Calculated properties

reaction Mo(cyclo[CCHCHCHCH])(Cp)* → Mo(Cp)* + cyclo[CCHCHCHCH]* on Mo/N-terminated β-Mo2N(001); harmonic transition-state theory on rev-vdW-DF2 (remark: this method missed its lab check on barriers; the saddle has no imaginary mode on a rigid slab; the barrier may be too low, as DFT didn't follow the whole path; the barrier may be far too high, as the path may not begin at the reactant's lowest pose); log10(k_rev/s⁻¹) at 300 °C, per site at unit coverages: 4.3
a-InZnO (In:Zn = 1:2), O atom (neighbours In at 2.05 Å (which has 4 O), In at 2.15 Å (5 O), In at 2.27 Å (5 O); 2.35 Å from the defect) at an O vacancy (charge +2; the missing O was bonded to 2 In and 2 Zn; nearest metals Zn at 2.2 Å, In at 2.5 Å, Zn at 2.6 Å, In at 2.6 Å and Zn at 3.3 Å); r2SCAN ΔSCF (remark: not checked against measurements; a learned potential made the glass; without the cell's charged background, about 0.2 eV higher per unit of positive charge); O 1s BE shift vs. mean O BE of the defect-free film: 0.00 eV
the reaction Al(CH3)Cl* → AlCl* + CH3* on Al/Cu-terminated θ-CuAl2(101); harmonic transition-state theory on r2SCAN+rVV10//rev-vdW-DF2 (remark: the same calculation in rev-vdW-DF2 missed its lab check on barriers); log₁₀ of the forward rate constant kf (s⁻¹) at 200 °C: 5.5; log₁₀ of the forward rate constant kf (s⁻¹) at 300 °C: 6.6; log₁₀ of the forward rate constant kf (s⁻¹) at 400 °C: 7.3; log10(k_rev/s⁻¹) at 300 °C, per site at unit coverages: 6.4
pristine (10-10) surface of wurtzite ZnO, ordered monolayer of the phosphonic acid C11H26NO3P (R-PO(OH)2 → RPO3H* + H*, R = 11-aminoundecyl, H* on a surface anion), packing density 2.98 molecules/nm², 1 per supercell; rev-vdW-DF2 (remark: this kind of calculation missed its lab check); film thickness from the topmost atom of the uncoated substrate to the topmost atom of the monolayer, ignoring hydrogen: 11.6 Å
amorphous Ga-Zn oxide (Ga:Zn = 2:1), Ga atom (neighbours O at 1.88, 1.93 and 1.97 Å; H at 1.84 Å; nearest metal Ga at 2.93 Å; 1.84 Å from the defect) with the most spin in its sphere at an O vacancy with one H 3.0 Å away (charge 0; as H on metal; the missing O was bonded to 2 Ga and 2 Zn; the metals nearest to the vacant site are Ga at 1.9 Å, Zn at 2.1 Å, Ga at 2.1 Å, Zn at 3.2 Å and Ga at 3.2 Å); HSE06 on r2SCAN geometries (remark: not checked against measurements; a learned potential made the glass; this method's Ga and In couplings were 30 to 70% too small in two measured radicals; the isotropic part lacks core polarization; this form is never the stable one in HSE06); ⁶⁹Ga isotropic HFC constant: 2386 MHz; smallest-magnitude principal component of the ⁶⁹Ga HFC tensor: 2315 MHz; ⁶⁹Ga HFC tensor principal value of intermediate magnitude: 2320 MHz; ⁶⁹Ga hyperfine tensor eigenvalue of greatest magnitude: 2523 MHz
Al3Sc (Pm-3m), ordered fcc (L1_2), tensile axis ∥ [211], σij = 0 except for the axial component; RPBE (remark: the same calculation in r2SCAN missed its lab check; in r2SCAN an instability sets in before the peak); ideal strength in tension (first peak of the true stress vs. strain curve): 13.0 GPa
clean (110) surface of GaAs, N atom (bonded to 2 C and Sn; one of 2 alike) of intact adsorbed Sn(NMe2)4, coverage 0.74 × 10¹⁴ cm⁻²; PBEsol ΔSCF on r2SCAN+rVV10 geometries (remark: not checked against measurements; partly dissociated, with a bond stretched by over 18%); N 1s BE shift vs. N bonded to 2 C and Sn in Sn(NMe2)4(g): -0.89 eV
bixbyite Sc2O3, Sc vacancy (V_Sc), on Sc bonded to 6 O at 2.12 Å on average, magnetization 1 μB per cell at charge +2 and 0 μB per cell at charge +1; r2SCAN (remark: the same atoms are lower as another defect; the spin is unsure; may be a broken-symmetry spin state; from an extrapolated curve; such barriers missed their lab check, and real ones can be far lower); classical barrier to hole trapping by the defect in charge state +1, from configuration-coordinate curves: 0.18 eV; Marcus-theory energy barrier to hole capture, initial charge +1: 0.18 eV
beta-Ga2O3, Zn–Fe defect pair (Zn_Ga–Fe_Ga), charge +2, spin 3, on the Ga site with 4 O at a mean 1.84 Å and the Ga site with 6 O at a mean 2.00 Å, about C1 symmetry, nucleus: Ga with 4 O at 1.82 to 1.87 Å, 6.59 Å from the atom with the most spin; HSE06 (remark: the ground state is unsure); ⁶⁹Ga quadrupole coupling constant: -24.2 MHz; ηQ: 0.32; Voronoi spin population of the atom: -0.006 electrons; atomic s spin population ρs (PAW sphere): -0.004 electrons; integrated p spin density inside the atomic PAW sphere: -0.006 electrons; d-orbital spin population in the atom's PAW sphere: 0.003 electrons
(100)-oriented Si0.5Ge0.5 with a 2×1 surface whose dimer atoms each carry one Cl, etch step (*Ge)(*Si)GeCl2 + HCl(g) → (*Ge)GeCl3 + *SiH (HCl breaking the Ge-Si back bond; once the site has reacted with 1 HCl), at the Ge initially bonded to Cl at 2.17 and 2.18 Å, Si at 2.41 Å and Ge at 2.45 Å, breaking its 2.41 Å bond, 1.22 nm² cell; HSE06-D3(BJ)//r2SCAN+rVV10 with a ωB97M-V cluster correction (remark: not checked against measurements; includes the strain of a crowded layer; one random arrangement of the alloy); adsorption energy E_ads before reaction (negative = exothermic): -0.18 eV; ΔE (separated reactants → product): -0.35 eV
the reaction Mo((CH3)3CN)2(N(CH3)2)2* + H* → Mo((CH3)3CN)2(N(CH3)2)* + HN(CH3)2* on Mo/Si-terminated tetragonal MoSi2(110); rev-vdW-DF2 (remark: this method puts whole depositions too far uphill); ΔrE for separately adsorbed species: -1.35 eV
Sb segregated at the Σ5 (210)[001] symmetric tilt grain boundary in bcc Mo, lowest-energy site, one solute atom per 0.89 nm²; r2SCAN; shortest Sb-Mo distance from the solute: 2.86 Å; atoms-in-molecules (AIM) charge of the Sb solute atom: -0.51 e; Voronoi volume of the Sb solute: 19.3 Å³
ZrCl4-then-SiH3N(CH3)2 thermal ALD process for ZrSi2 on Si-terminated ZrSi2(021) (axes c < a < b), doses: 10 Pa for 2 s then 100 Pa for 10 s, with 5 s purges; a mean-field microkinetic model on r2SCAN+rVV10//rev-vdW-DF2 (worse than guessing on published processes) (remark: this model missed its lab check; some by-products' volatility is assumed; saturation is unsure, as dense layers rebuild the surface; no growth of ZrSi2, with solid C favoured; that may be false, as this functional puts deposition too far uphill); net number of Si atoms deposited per unit area per cycle at 300 °C: 0.00 atoms/nm²; net number of Zr atoms deposited per unit area per cycle at 300 °C: 0.00 atoms/nm²; net number of Si atoms deposited per unit area per cycle at 400 °C: 0.00 atoms/nm²; net number of Zr atoms deposited per unit area per cycle at 400 °C: 0.00 atoms/nm²
Ta5N6 (P63/mcm), Si diffusing interstitially; r2SCAN (remark: not checked against measurements; the ideal crystal is unstable in this method; a lower path may be missing; may be a little too low, as the path may rely on the cell's periodic images); in-plane migration barrier, (001) plane: 3.12 eV; Em (3D), upper bound: 8.34 eV; transition-state solution energy of Si, highest saddle, vs. elemental bulk Si: 6.20 eV
gas-phase ion-pair formation e⁻ + ScCl2(OtBu) → ScCl(OtBu)⁺ + Cl⁻ + e⁻; PBE0-D3(BJ)//ωB97X-D3(BJ) (remark: not checked against measurements); thermochemical onset at 0 K: 7.84 eV
hydroxylated monoclinic HfO2(-111) with 2.3 terminal OH and 2.3 bridging OH per nm², one impact of a neutral 50 eV Ar atom, incident along the normal, aimed at a point 0.1 Å from the highest Hf atom, on a line that passes 1.78 Å from O 0.7 Å below the top and 0.10 Å from Hf 1.7 Å below the top, slab at 0 K; r2SCAN molecular dynamics (remark: the pseudopotentials make the closest collision's repulsion too high; the total energy wasn't well conserved; one trajectory, not a mean); maximum E_recoil over all O atoms of the slab: 5.21 eV; maximum E_recoil over all Hf atoms of the slab: 24.97 eV; maximum E_recoil over all H atoms of the slab: 0.41 eV